DFT results

[r2SCAN+U] monoclinic BeFeCl₅ (No. 15): spin polarisation of a current along its best direction = 0.0 %, largest altermagnetic splitting = 0.00 eV, mean altermagnetic splitting = 0.000 eV, lead of the best altermagnetic order over the best other = -1.0 meV per magnetic atom
[r2SCAN+U] cubic Li₄CrCl₆F (No. 216): spin polarisation of a current along its best direction = 0.0 %, largest altermagnetic splitting = 0.00 eV, mean altermagnetic splitting = 0.000 eV
[r2SCAN+U] monoclinic MnF₃ (No. 15): spin polarisation of a current along its best direction = 0.0 %, largest altermagnetic splitting = 0.00 eV, mean altermagnetic splitting = 0.000 eV, lead of the best altermagnetic order over the best other = -57.3 meV per magnetic atom
[r2SCAN+U] monoclinic MnV₂O₅ (No. 15): spin polarisation of a current along its best direction = 0.0 %, largest altermagnetic splitting = 0.00 eV, mean altermagnetic splitting = 0.000 eV, lead of the best altermagnetic order over the best other = -46.9 meV per magnetic atom
[r2SCAN+U] rhombohedral NiMnO₃ (No. 161): spin polarisation of a current along its best direction = 0.0 %, largest altermagnetic splitting = 0.00 eV, mean altermagnetic splitting = 0.000 eV, lead of the best altermagnetic order over the best other = -23.2 meV per magnetic atom
[r2SCAN meta-GGA] tetragonal Cs₂AgHgF₆ (No. 136): spin polarisation of a current along its best direction = 0.0 %, largest altermagnetic splitting = 0.00 eV, mean altermagnetic splitting = 0.000 eV, lead of the best altermagnetic order over the best other = -5.0 meV per magnetic atom
[r2SCAN+rVV10] monoclinic CsMn₂AsPo (No. 12): spin polarisation of a current along its best direction = 0.0 %, largest altermagnetic splitting = 0.00 eV, mean altermagnetic splitting = 0.000 eV
[r2SCAN+U+rVV10] orthorhombic Cs₂CrCl₄ (No. 64): spin polarisation of a current along its best direction = 0.0 %, largest altermagnetic splitting = 0.00 eV, mean altermagnetic splitting = 0.000 eV, lead of the best altermagnetic order over the best other = -71.0 meV per magnetic atom
[r2SCAN meta-GGA] tetragonal Mn₂TlSbTe (No. 109): spin polarisation of a current along its best direction = 0.0 %, largest altermagnetic splitting = 0.00 eV, mean altermagnetic splitting = 0.000 eV, lead of the best altermagnetic order over the best other = 0.0 meV per magnetic atom
[r2SCAN+U] orthorhombic CsCuCrF₆ (No. 74): spin polarisation of a current along its best direction = 0.0 %, largest altermagnetic splitting = 0.00 eV, mean altermagnetic splitting = 0.000 eV
[r2SCAN meta-GGA] tetragonal Li₃Mn₂GeP (No. 99): spin polarisation of a current along its best direction = 0.0 %, largest altermagnetic splitting = 0.00 eV, mean altermagnetic splitting = 0.000 eV, lead of the best altermagnetic order over the best other = -7.5 meV per magnetic atom
[r2SCAN+U+rVV10] hexagonal Cs₃V₂Br₉ (No. 194): spin polarisation of a current along its best direction = 0.0 %, largest altermagnetic splitting = 0.00 eV, mean altermagnetic splitting = 0.000 eV, lead of the best altermagnetic order over the best other = -0.8 meV per magnetic atom